* a-Ga15As25S60 (at.%): a learned potential mass density 3.127 g/cm^3, number density n 38.88 atoms/nm³, MCN 2.627
* a-(ZnO)0.438(GeO2)0.312(SiO2)0.208(In2O3)0.042: DFT (r2SCAN) (remark: a learned potential made the glass) static dielectric constant 9.42
* a-(TiO2)0.824(Nb2O5)0.176: r2SCAN with HSE06's shift (remark: a learned potential made the glass) calculated Tauc gap 4.13 eV, real part of the refractive index at 633 nm 2.312
* a-(ZrO2)0.521(HfO2)0.438(La2O3)0.042: DFT (r2SCAN) (remark: a learned potential made the glass) static dielectric constant 21.5